First-principles data

molybdenum-doped GeO2 in the rutile (P42/mnm) structure (Mo on 2.08% of Ge sites, 7.5×10²⁰ Mo atoms per cm³), neutral dopants in a periodic supercell, undoped r2SCAN lattice parameters, without SOC by LAK on r2SCAN geometries (remark: not checked against measurements) => calculated lowest majority-spin in-gap impurity band centre, E − E_VBM 0.89 eV, calculated bottom of the lowest-lying majority-spin impurity band within the bandgap, relative to the VBM 0.89 eV, calculated lowest majority-spin in-gap IB top above the VBM 0.90 eV, electron filling of the lowest-lying majority-spin impurity band within the bandgap 100 %, Mo contribution to the lowest impurity band within the band gap, majority-spin channel 80 %, Mo neighbor projection of the lowest majority-spin in-gap impurity band 7 %
Si(100)-(2×1), with one Cl on each dimer atom, etch step (*Ge)SiCl3 + *Si-Cl → *Ge-*Si + SiCl4(g), where the two that stay were already bonded before the step (SiCl4 leaving, with a neighbour's Cl; once the site has reacted with 2 Cl2; Ge in place of two of the site's Si neighbours), 1.18 nm² cell by r2SCAN+rVV10 (remark: this method missed its lab check on desorption; includes the strain of a crowded layer) => energy change of reaction through to fully separated products -0.81 eV
the aqueous cleavage of the Zr-O bond of Zr(OH)3-OZr(OH)3 (a cluster model of ZrO2) by HF2⁻, 3 further explicit waters, etchant at 1 mol/L, a path on which the metal first binds the new group by PBE0-D3(BJ)/SMD//B3LYP-D4 (remark: this method missed its lab check; the change with temperature is unreliable; the metal has fewer neighbors than in many solids, so may react far more easily than its film; the metal may hold too few waters; ωB97M-V's barriers on metals are below measured ones; forms with a further bridge, which can be much lower, were left out) => log10 of the Eyring rate constant per bond (s⁻¹) at 80 °C and 1 M etchant 5.7
Ti2AlN in P63/mmc, hexagonal, vacancy-mediated migration of K, occupying the Al lattice site, associated with a missing Al atom by optB86b-vdW on r2SCAN geometries (remark: the same calculation in r2SCAN missed its lab check; diffusion in real samples may be far faster) => Q with thermal equilibrium vacancies (relative to bulk Al) 3.48 eV
clean amorphous Al2O3 surface, reaction AlCl3(PMe3)* + 3 H* (on O) → Al vacancy holding 3 H + AlCl3(PMe3)(g) at a top Al atom (originally bonded to 3 O), lateral cell area of 1.11 nm² by r2SCAN+rVV10 (remark: not checked against measurements; a state may be metastable; one patch of a glass that a learned potential made) => desorption energy (E_des) of the etch product 2.54 eV
amorphous Ga-Zn oxide (Ga:Zn = 1:1), Zn atom (bonded to 4 O; 2.67 Å from the defect) at an O vacancy holding one H (charge +1; as H on metal; the missing O was bonded to 1 Ga and 3 Zn; nearest metals Ga at 1.9 Å, Zn at 2.1 Å, Zn at 2.7 Å, Ga at 2.8 Å and Zn at 3.1 Å) by HSE06 on r2SCAN geometries (remark: such values missed their lab check; a learned potential made the glass) => electric quadrupole interaction constant C_Q(⁶⁷Zn) 33.3 MHz
β-Si3N4(0001) with 6.0 NH2 and 6.0 NH per nm², band of the Si-N stretch of NH2 bonded to Hf and Si (one mode per cell) at the reacting site after the step N-H* + Hf(NEtMe)4 → N-Hf(NEtMe)3* + HNEtMe, 1.5 nm² cell by DFT-PBEsol (remark: not checked against measurements; the product may have lower forms; rough, from few k-points) => in-plane IR intensity per cell (x + y) 30 km/mol
O vacancy near the interface of Hf0.5Zr0.5O2 on SiO2 on Si(001), 0.1 Å into the amorphous Hf0.5Zr0.5O2 from interface 2, the first interface of SiO2 with Hf0.5Zr0.5O2, at a site bonded to 1 Si + 2 Zr by DFT-HSE06 (remark: one site in one model; one charge is only metastable; the glass itself may hold the carrier; not converged with the cell's size; this method missed its lab check) => trap energy E_T − E_V for the 0/-1 transition, referenced to the Si valence band 1.29 eV, distance of the (0/-1) trap level below E_C of Si -0.16 eV, trap energy E_T − E_V for the 0/-1 transition, with respect to the a-SiO2 valence band 4.76 eV, (0/-1) charge transition level below the CBM of amorphous SiO2 2.71 eV, trap energy E_T − E_V for the 0/-1 transition, with respect to the a-Hf0.5Zr0.5O2 valence band 4.39 eV, (0/-1) charge transition level below the CBM of amorphous Hf0.5Zr0.5O2 0.92 eV